DFT results

CsGaHP3O10 (P2/c) | r2SCAN | shear modulus: 24.2 GPa | E: 62.1 GPa | Poisson coefficient: 0.28 | calculated density: 3.27 g/cm³ | bulk modulus (K): 46.8 GPa | universal elastic anisotropy index: 3.6; vs expt.: CsGaHP3O10 (orthorhombic): density 3.302 g/cm³ (calculated from X-ray cell)
CaHf2Pd9 (P4/mmm) | r2SCAN | shear modulus: 71.5 GPa | E: 186 GPa | Poisson coefficient: 0.30 | calculated density: 11.6 g/cm³ | bulk modulus (K): 154 GPa | universal elastic anisotropy index: 0.28
thallous arsenate (Tl3AsO4) (P63) | r2SCAN | shear modulus: 8.8 GPa | E: 20.8 GPa | Poisson coefficient: 0.18 | calculated density: 7.26 g/cm³ | bulk modulus (K): 9.7 GPa | universal elastic anisotropy index: 1.1
La2Rh2AsPO2 (P4mm) | r2SCAN | shear modulus: 45.3 GPa | E: 118 GPa | Poisson coefficient: 0.30 | calculated density: 7.22 g/cm³ | bulk modulus (K): 99.0 GPa | universal elastic anisotropy index: 0.29
Th(C2O4)2·4H2O (C2/c) | r2SCAN+rVV10 | shear modulus: 13.4 GPa | E: 35.7 GPa | Poisson coefficient: 0.33 | calculated density: 3.17 g/cm³ | bulk modulus (K): 31.5 GPa | universal elastic anisotropy index: 5.5
Y4HfN5 (I4) | r2SCAN | shear modulus: 138 GPa | E: 330 GPa | Poisson coefficient: 0.20 | calculated density: 7.22 g/cm³ | bulk modulus (K): 180 GPa | universal elastic anisotropy index: 0.01
Y4ZnAl12 (Im-3m) | r2SCAN | shear modulus: 46.8 GPa | E: 116 GPa | Poisson coefficient: 0.24 | calculated density: 3.80 g/cm³ | bulk modulus (K): 75.5 GPa | universal elastic anisotropy index: 0.06
Ba2MgHfS5 (Cmc21) | r2SCAN+rVV10 | shear modulus: 26.3 GPa | E: 66.7 GPa | Poisson coefficient: 0.27 | calculated density: 4.68 g/cm³ | bulk modulus (K): 47.1 GPa | universal elastic anisotropy index: 0.56